Calculated properties

We ran PET-OMat-S (machine-learned potential) on the V_N^{×} defect (site 3 of 4) in monoclinic InAl2N2P (Cm) (36-atom supercell, elemental reference states) and found that its formation energy E_f is 2.59 eV.